{"formula": "ScCo3C", "sg": "Pm-3m, No. 221", "case": "compare: mixture", "xc": "BEEF-vdW", "DFT formation energy E_form (BEEF-vdW) [eV atom⁻¹]": -0.236, "BEEF-vdW ensemble spread in E_form [eV atom⁻¹]": 0.097, "spread in the energy relative to the mixture of competing phases [meV atom⁻¹]": 57, "share of ensemble functionals that energetically favor it over the mixture of competing phases [%]": 55}
{"formula": "low-pressure Mg3BN3", "case": "compare: mixture", "xc": "BEEF-vdW", "DFT formation energy E_form (BEEF-vdW) [eV atom⁻¹]": -0.873, "BEEF-vdW ensemble spread in E_form [eV atom⁻¹]": 0.274, "spread in the energy relative to the mixture of competing phases [meV atom⁻¹]": 51, "share of ensemble functionals that energetically favor it over the mixture of competing phases [%]": 59}